We ran ωB97X-D3(BJ) on gaseous CHF=CF⁺ (singlet, cation of: 1,2-difluorovinyl radical) (remark: a ground state's spin is unsure) and found that its zero-point vibrational energy (ZPVE) is 0.660 eV, its lowest harmonic vibrational wavenumber is 195 cm-1 and its largest harmonic wavenumber is 3090 cm-1. When tetrakis(dimethylamido)hafnium adsorbed on a full inhibitor layer of ethanethiol (bound by EtSH → C2H5S* + ½ H2; 6.1 per nm²) on bare Cu(111) (1.48 nm² cell) is calculated with transition-state theory on optB88-vdW//r2SCAN+rVV10 (remark: not checked against measurements; with estimated vibrations), the lg(k<sub>des</sub>/s⁻¹), molecular desorption, T = 150 °C is 12.1. When an O atom (bonded to 1 In and 3 Zn; 3.41 Å from the defect) at an O vacancy (charge +2; the missing O was bonded to 2 In and 2 Zn; nearest metals Zn at 2.3 Å, In at 2.5 Å, In at 2.7 Å, Zn at 3.1 Å and Zn at 3.2 Å) in amorphous In-Zn mixed oxide with a molar In-to-Zn ratio of 1:1 is calculated with r2SCAN (remark: such values missed their lab check; a learned potential made the glass), the ¹⁷O quadrupolar coupling constant C_Q is -2.81 MHz and the EFG asymmetry parameter η is 0.82. When a surface O atom (bonded to Mo of the adsorbate; accepting an H bond from O; 0.8 Å above the adsorbate-free surface's top heavy atom) beside the adsorbed product of the step O-H* + MoCl5 → O-MoCl4* + HCl on surface-hydroxylated m-HfO<sub>2</sub>(-111) (2.3 OH_t and 2.3 OH_br per nm²) (coverage 0.76 per nm²) is calculated with r2SCAN ΔSCF on r2SCAN+rVV10 geometries (remark: its lab check passed, but had no case like this; the product may have lower forms), the O 1s core-level binding energy (CLBE, from the surface's pre-adsorption vacuum level, aligned to one measured peak) is 536.38 eV, the ΔBE(O 1s) vs. the substrate peak is 1.18 eV, the initial-state contribution to the O 1s core-level shift relative to the substrate peak is 1.63 eV and the O 1s core-level shift from the substrate line (final-state part only) is -0.45 eV.